Calculated properties

| Crystal | Space group | Case | Functional | Ionization energy [eV] |
|---|---|---|---|---|
| Tl3KSe2(201) | C2/m, No. 12 | - | r2SCAN | 3.53 |
| MnGeI4 | C2/m | (100) surface | r2SCAN+rVV10 | 5.91 |
| Cs2AgTaS4 | Fddd | (001) surface | r2SCAN | 4.69 |
| AlZnAsS(11-20) | R3m, No. 160 | - | r2SCAN | 5.74 |
| SnCdAg2S4(001) | I-42m, No. 121 | - | r2SCAN | 5.53 |
| Sc2Te3(100) | Fddd, No. 70 | - | r2SCAN+rVV10 | 5.20 |
| CaAs2P(100) | P-1, No. 2 | - | r2SCAN | 3.44 |
| ordered Ge0.5Si0.5Se2(100) | I-4, No. 82 | - | r2SCAN | 5.89 |